- RP Sr<sub>3</sub>Ti<sub>2</sub>O<sub>7</sub>, (001) film clamped to the lattice of SrMoO3, space group Fmm2: r2SCAN+rVV10 (remark: not checked against measurements; functionals give different space groups) share of O in the valence band edge 0.98, share of Ti in the conduction band edge 0.91, share of O in the conduction band edge 0.05
- TiO<sub>2</sub>:Al,Cl (rutile, 2 Al_Ti + 2 Cl_O in 8 f.u.), lowest-energy arrangement identified, zero stress, space group Cm (No. 8): r2SCAN+rVV10 (remark: not checked against measurements) share of O in the valence band edge 0.79, share of Cl in the valence band edge 0.19, share of Ti in the conduction band edge 0.90, share of O in the conduction band edge 0.09